According to r²SCAN on HSE06 geometries, the Si_C-Cᵢ associate in 4H-SiC [#186] (4H polytype, charge +1, spin 1/2, on the quasi-cubic site of C, about Cs symmetry, nucleus: C with 1 C at 1.43 Å and 3 Si at 1.80 to 1.91 Å, part of the defect and with the most spin) (remark: this charge is never the stable one; in a test radical the isotropic part was over 25% off the all-electron value) has an isotropic ¹³C hyperfine coupling constant of 114 MHz and a ¹³C anisotropic hyperfine parameter b (A∥ = a + 2b) of 58.2 MHz.
According to PBEsol on HSE06 geometries, the Ag_C defect in C [#227] (charge +2, spin 1/2, about C3v symmetry, nucleus: C with 3 C at 1.47 to 1.50 Å and 1 Ag at 1.90 Å, 3.16 Å from the atom with the most spin, mean of 3 alike) has an isotropic ¹³C hyperfine coupling constant of 2.46 MHz, a ¹³C anisotropic hyperfine parameter b (A∥ = a + 2b) of 4.56 MHz and a ∫(ρ↑ − ρ↓) dV over the atom's Voronoi cell of 0.035 electrons.